Computed values

Si₆GeC₅ (P31m, No. 157) was studied in PET-MAD-S 1.6+D3(BJ) (machine-learned potential), where its average volume per atom equals 12 Å3/atom. Within DFT-PBEsol, ZrAgZnC2 (I-4m2) is found to have an average volume per atom of 19 Å3/atom.